DFT results

crystal & space group & case & functional & remark & result \\
\hline
AgTeS & P1 & - & PET-OMat-S (machine-learned potential) & - & atomic volume 27.4 Å³/atom \\
LaGeTaO$_6$ & P$\bar{3}$1c, No. 163 & - & MVS & - & electron band mass 1.11 m_e \\
CsTl$_2$NbTe$_4$ & I$\bar{4}$2m, No. 121 & - & HSE06 hybrid DFT & - & calculated electronic band gap 2.19 eV \\
MgBeSbH & P3m1, No. 156 & - & r2SCAN meta-GGA & - & atomic volume 15.5 Å³/atom \\
molybdenum mononitride & P6$_3$/mmc, No. 194 & +2.4% (10$\bar{1}$0) biaxial strain, out-of-plane dimension fixed & rMS-RPBEl & - & electronic DOS in a window of about ±0.2 eV centered on the Fermi energy 0.387 states/eV per atom; strain energy 29.64 meV per atom; mean in-plane normal stress in the tension-positive convention 19.20 GPa \\
O3-NaScO2 & R-3m & - & PET-OMAD-S (machine-learned potential) & - & compression modulus 105 GPa \\
W$_2$IrRh & Cmmm, No. 65 & - & DFT (PBEsol) & - & polycrystalline transverse sound velocity 3.175 km/s; Debye temperature Θ$_D$ from the average sound velocity 430.1 K \\
MnAu$_2$Ga & Fm$\bar{3}$m, No. 225 & +2.4% strain applied along the [110] axis & DFT-LDA & - & calculated electronic band gap 0.00 eV \\
Mg2RuGa3 & R-3m & - & PET-OMat-S (machine-learned potential) & - & formation energy from the elements -0.29 eV/atom \\
Y$_2$C$_3$N$_6$ & C2/m, No. 12 & -3% isotropic strain within the (001) plane & HSE06 hybrid DFT & - & calculated electronic band gap 3.47 eV \\
P$_2$SSe$_2$ & R$\bar{3}$m, No. 166 & - & MACE-MPA-0+D3(BJ) (machine-learned potential) & - & min. optical phonon freq. at Γ (imag. as negative) 60.08 cm⁻¹ \\
Ge$_2$TeSe$_4$S$_2$ & C2, No. 5 & -2% strain applied along the [010] axis & rVV10 & - & min. optical phonon freq. at Γ (imag. as negative) 54.83 cm⁻¹ \\
CsAg2TlCl4 & P2/m & on the lattice of CsK2TlCl4 & r2SCAN meta-GGA & without LO-TO splitting & highest-frequency Γ mode without LO–TO splitting 256 cm⁻¹ \\
RbGaH$_4$ & F$\bar{4}$3m, No. 216 & - & AFQMC & - & cohesive energy per atom 2.429 eV/atom \\
Pt$_2$Al$_3$ & P$\bar{3}$m1, No. 164 & - & HSE06 hybrid DFT & - & calculated electronic band gap 0.00 eV \\
ZrNiCu4 & F-43m & - & r2SCAN+rVV10 & - & calculated electronic band gap 0.00 eV \\
ZnVF$_6$ & P312, No. 149 & keeping the ZnNbF$_6$ lattice & r2SCAN meta-GGA & - & maximum atom-resolved spin moment 0.860 μ_B \\
MgCdTe2 & P-4m2 & +1.2% biaxial strain in the (001) plane & HSE06 hybrid DFT & - & calculated electronic band gap 2.25 eV \\
InGa$_5$Sb$_6$ & R3, No. 146 & +1% isotropic strain within the (0001) plane & MS2 & - & calculated electronic band gap 0.00 eV \\
Cs$_3$F$_2$Br & P$\bar{3}$m1, No. 164 & -4.5% isotropic strain within the (10$\bar{1}$0) plane & HSE12+SOC & - & calculated minimum direct band gap 5.848 eV \\
FeIr$_7$ & Fm$\bar{3}$m, No. 225 & under 20 GPa pressure & HSE06 hybrid DFT & not the ground state & min. optical phonon freq. at Γ (imag. as negative) 108.0 cm⁻¹ \\
VMoN & P4/nmm, No. 129 & - & SevenNet-0 (machine-learned potential) & - & atomic volume 11.5 Å³/atom \\
GeSn$_5$C$_2$ & P3m1, No. 156 & - & MACE-MPA-0 (machine-learned potential) & - & atomic volume 23.1 Å³/atom \\
SrAuAs & P63/mmc & - & TM & - & atomic volume 24.1 Å³/atom \\